Computed values

formula  symmetry  system  functional  work function φ [eV]
Ca6Pd2Ge (calcium palladium germanide)  P-62m, #189  (10-10) surface plane, 20.1 Å film  r²SCAN+SOC  2.74